DFT results

According to r2SCAN+rVV10//rev-vdW-DF2, Ni(PF3)4 adsorbed on Ni/Si-terminated NiSi(111) precovered with 5.2 Cl per nm² (1.54 nm² cell) (remark: the same calculation in rev-vdW-DF2 missed its lab check on clean surfaces; the search may have missed a lower arrangement of the layer) has an adsorption energy ΔE_ads (exothermic negative) of -0.62 eV and a weakening of adsorption relative to the clean surface (positive if weaker) of 0.01 eV.
According to optB88-vdW//rev-vdW-DF2, chd adsorbed on Ru(0001) precovered with 11.8 F per nm² (1.02 nm² cell, chd: 1,3-cyclohexadiene) (remark: the same calculation in rev-vdW-DF2 missed its lab check on clean surfaces; includes a transfer of charge that depends on the cell, and is probably overstated) has an adsorption energy ΔE_ads (exothermic negative) of -1.37 eV.
According to RPBE//rev-vdW-DF2, Al(CH₃)₂Cl adsorbed on (110)-oriented, Al/Ir-terminated IrAl after predeposition of 3.9 Al atoms per nm² (periodic surface cell of 1.02 square nanometres) (remark: the same calculation in rev-vdW-DF2 missed its lab check on clean surfaces; it may split as it lands) has an adsorption energy ΔE_ads (exothermic negative) of -1.28 eV and a weakening of adsorption relative to the clean surface (positive if weaker) of -0.41 eV.
At the HSE06-D3//r2SCAN+rVV10 level, dicobalt hexacarbonyl tert-butylacetylene adsorbed on hydroxylated rutile SnO2(110), with 4.7 terminal OH and 4.7 bridging OH per nm² (molecularly adsorbed at 0.78 per nm²) (remark: not checked against measurements; depends on the slab's thickness) shows an adsorbate binding energy Eb (more negative = stronger binding) of -0.98 eV.
According to optB88-vdW//rev-vdW-DF2, H₂ adsorbed on Rh(211) with an O precoverage of 7.5 nm⁻² (periodic surface cell of 1.07 square nanometres) (remark: the same calculation in rev-vdW-DF2 missed its lab check on clean surfaces) has an adsorption energy ΔE_ads (exothermic negative) of -0.23 eV.
At the r2SCAN+rVV10 level, O2 adsorbed on chlorinated α-Al2O3(0001), with 5.1 terminal Cl and 5.1 bridging OH per nm² (coverage 0.73 per nm², intact) (remark: not checked against measurements) shows an adsorbate binding energy Eb (more negative = stronger binding) of -0.08 eV.
At the r2SCAN+rVV10 level, CH₂ adsorbed on the α-cristobalite SiO₂ (101) surface with 2.4 OSiMe3 nm⁻² and 2.4 OH nm⁻² (molecularly adsorbed at 0.61 per nm²) (remark: not checked against measurements; distant slab atoms move, so it may depend on the cell's size; one of several forms of this termination; at best metastable, as a reacted form is lower in r2SCAN+rVV10) shows an adsorbate binding energy Eb (more negative = stronger binding) of -0.25 eV.
According to r2SCAN+rVV10, octafluorocyclobutane adsorbed on bare GaAs(110) (molecularly adsorbed at 0.74 per nm²) (remark: this method missed its lab check) has an adsorbate binding energy Eb (more negative = stronger binding) of -0.41 eV.
At the r2SCAN+rVV10 level, WCl₅ on clean β-Si₃N₄(0001) (molecularly adsorbed at 0.67 per nm²) (remark: not checked against measurements; partly dissociated, with a bond stretched by over 18%; the surface is metastable, as it has a lower form) shows an adsorbate binding energy Eb (more negative = stronger binding) of -5.13 eV.
According to RPBE-D3//r2SCAN+rVV10, Ru(EtCp)2 adsorbed on hydroxylated bixbyite In2O3(111), with 3.4 bridging OH per nm² (coverage 0.56 per nm², intact) (remark: not checked against measurements) has an adsorbate binding energy Eb (more negative = stronger binding) of -1.11 eV.
According to HSE06-D3//r2SCAN+rVV10, Hf(NMe2)4 adsorbed on a free monolayer of MoSe2 (molecularly adsorbed at 0.66 per nm²) (remark: not checked against measurements) has an adsorbate binding energy Eb (more negative = stronger binding) of -1.10 eV.
At the rev-vdW-DF2 level, Ti(0001) with adsorbed W(CO)₆ and no other surface species or termination layer (molecularly adsorbed at 0.84 per nm²) (remark: the same calculation in r2SCAN+rVV10 missed its lab check; the program warned about an electronic state) shows an adsorbate binding energy Eb (more negative = stronger binding) of -11.19 eV.
According to r2SCAN+rVV10, Cu(100) with adsorbed B₂H₆ and no other surface species or termination layer (molecularly adsorbed at 0.99 per nm²) (remark: this method missed its lab check) has an adsorbate binding energy Eb (more negative = stronger binding) of -0.44 eV.
According to rev-vdW-DF2//r2SCAN+rVV10, XeF₂/hydroxylated β-Ga₂O₃(010) with terminal and bridging OH coverages of 5.8 and 5.8 nm⁻² respectively (molecularly adsorbed at 0.73 per nm²) (remark: not checked against measurements; at best metastable, as a reacted form is lower in r2SCAN+rVV10) has an adsorbate binding energy Eb (more negative = stronger binding) of -0.58 eV.
According to rev-vdW-DF2//r2SCAN+rVV10, Hf(NEtMe)4 adsorbed on fluorinated bixbyite Y2O3(111), with 3.1 bridging F per nm² (molecularly adsorbed at 0.52 per nm²) (remark: not checked against measurements) has an adsorbate binding energy Eb (more negative = stronger binding) of -1.66 eV.
At the rev-vdW-DF2 level, the Si₃H₈ adsorbate on the Si termination of Mo₃Si(110) with an existing PF₃ adlayer (3.7 PF₃ nm⁻²) (periodic surface cell of 1.35 square nanometres) (remark: this method missed its lab check on clean surfaces; the layer rearranges into a higher form than its reference, and a lower one may exist) shows an adsorption energy ΔE_ads (exothermic negative) of -1.41 eV.